formula	system	method	remark	result
the aqueous cleavage of the In-Sb bond of InCl2(H2O)-SbH2 (a cluster model of InSb) by HBr	3 further explicit waters, etchant at 1 mol/L, its parts already together, a path on which the metal first binds the new group	ωB97M-V/SMD//B3LYP-D4	this method missed its lab check; the change with temperature is unreliable; the metal has fewer neighbors than in many solids, so may react far more easily than its film; the metal may hold too few waters; ωB97M-V's barriers on metals are below measured ones	ΔG‡(80 °C, largest rise from reactants or any earlier minimum) 81.6 kJ mol⁻¹; log10 of the Eyring rate constant per bond (s⁻¹) at 80 °C and 1 M preassociated etchant 0.8
Ga–O bond cleavage in Ga(OH)2(H2O)-OGa(OH)2(H2O) (a cluster model of Ga2O3) by H3PO4 in aqueous solution	pathway with the entering group first bound to the metal, at 1 M etchant with 3 more explicit waters	ωB97M-V/SMD//B3LYP-D4	this method missed its lab check; the change with temperature is unreliable; the metal has fewer neighbors than in many solids, so may react far more easily than its film; the metal may hold too few waters; ωB97M-V's barriers on metals are below measured ones; forms with a further bridge, which can be much lower, were left out	ΔG‡(80 °C, largest rise from reactants or any earlier minimum) 35.5 kJ mol⁻¹; log10 of the Eyring rate constant per bond (s⁻¹) at 80 °C and 1 M etchant 7.6; ΔG‡(160 °C, largest rise from reactants or any earlier minimum) 40.6 kJ mol⁻¹; log10 of the Eyring rate constant per bond (s⁻¹) at 160 °C and 1 M etchant 8.1
Si-N bond breaking by H2O (H3PO4-assisted, aqueous, Si3N4 cluster model Si(NH2)(OH)2-N(SiH3)2)	3 additional explicit H₂O, etchant at 1 mol L⁻¹, associative reaction path	ωB97M-V/SMD//B3LYP-D4	this method missed its lab check; the change with temperature is unreliable; ωB97M-V's Si-N barriers are far below those from measured etch rates	ΔG‡(80 °C, largest rise from reactants or any earlier minimum) 32.1 kJ mol⁻¹; log10 of the Eyring rate constant per bond (s⁻¹) at 80 °C and 1 M etchant 8.1; ΔG‡(160 °C, largest rise from reactants or any earlier minimum) 49.7 kJ mol⁻¹; log10 of the Eyring rate constant per bond (s⁻¹) at 160 °C and 1 M etchant 7.0
breaking of the Si-N bond of the SiN_x model cluster Si(NH2)3-NH2 by the HF/H3O⁺ pair in water	associative mechanism, 3 additional explicit waters, preformed etchant complex at 1 mol/L	ωB97M-V/SMD//B3LYP-D4	this method missed its lab check; the change with temperature is unreliable; ωB97M-V's Si-N barriers are far below those from measured etch rates	ΔG‡(80 °C, largest rise from reactants or any earlier minimum) 28.2 kJ mol⁻¹; log10 of the Eyring rate constant per bond (s⁻¹) at 80 °C and 1 M preassociated etchant 8.7